Computed values

Crystal; Symmetry; System; Functional; Remark; Result
rhombohedral SrPbSe₂; R3̄m, no. 166; -; PBEsol; without LO-TO splitting; highest optical phonon frequency at Γ 146 1/cm
LuYAl2O6; P4/mmm; -; LAK; doubtful: it includes the strain energy of another functional's geometry; formation energy -3.48 eV per atom
tetragonal RbLaSn₂S₆; P4/mmm, no. 123; in the RbLaTi₂S₆ lattice; PBEsol; -; "avg. NN distance rNN 2.535 Å; avg. NN distance at the Sn site (6 neighbors) 2.407 Å"
rhombohedral Sc₂BiAlO₆; R3, no. 146; uniaxial strain ε = +2% along [0001]; WC; -; average volume per atom 12.0 A^3/atom
monoclinic Ti₃TaO₈; P2/m, no. 10; in the Ti₃VO₈ lattice; PBE; -; net magnetization 0.03 μB per atom
ScTaO4; P-4m2; at 4.5 GPa; MACE-MPA-0 (machine-learned potential); -; average volume per atom 10.5 A^3/atom
hexagonal NbWS₄; P6̄m2, no. 187; (0001) plane strained biaxially by +4.5%; r²SCAN+D3(BJ)-ATM; -; "electronic DOS in a window of about ±0.2 eV centered on the Fermi energy 0.490 states/eV per atom; strain energy Es 61.16 meV/atom; average in-plane stress (tensile positive) 10.67 GPa"
trigonal Sn₇Si; P3m1, no. 156; -; PBEsol; -; average volume per atom 34.6 A^3/atom
tetragonal CrMnTe₂; P4/mmm, no. 123; -; LDA; -; net magnetization 1.94 μB per atom
spinel Sn₃N₄; -; -; PBE; -; CBM effective mass 0.09 m0
monoclinic ZrGeSi; C2/c, no. 15; -; PBE; -; electronic DOS in a window of about ±0.2 eV centered on the Fermi energy 0.318 states/eV per atom
HfZr3TiN5; Cm; -1.2% uniaxial strain along [001]; PBE; -; calculated band gap Eg 0.00 eV